First-principles data

We ran HSE06 on the (001) surface of BaAg2GeS4 [I222] (15.9 Å film) and found that its theoretical smallest direct gap is 2.096 eV.
We ran optB88-vdW on RuAsTe [P2₁/c] and found that its theoretical smallest direct gap is 1.226 eV.
We ran PBEsol on the (10-10) surface of Pd2AuCuSn4 [P-3m1] (10.7 Å film) and found that its surface energy is 0.97 J/m2.
When a nanosheet of titanium disulfide (TiS₂) [P6₃mc] (2 monolayers) is calculated with rVV10, the ionization energy is 5.97 eV.
We ran HSE06 on a neutral Co vacancy (14-fold site) in FeCoAl [P3m1] (36-atom cell) and found that its density of states within about 0.4 eV of the Fermi level is 0.311 states/eV per atom, its spin polarisation near the Fermi level is -17.96 %, its net spin moment of the cell is 46.13 μB and its largest spin moment on one atom is 3.153 μB.
We ran MVS on In₅P₂As₃ [I-4m2] and found that its hole mass (harmonic mean over directions) is 0.208 m_e.
When Zn_Cu (4-fold site) in Sr₃Cu₉Al₂ [C2/m] (1 of 18 replaced) is calculated with r2SCAN, the density of states within about 0.4 eV of the Fermi level is 0.428 states/eV per atom.
We ran PBEsol on Bi_Ti in Ti₂GeN [P6₃/mmc] (dopant: Bi, 25%) and found that its density of states within about 0.4 eV of the Fermi level is 0.504 states/eV per atom.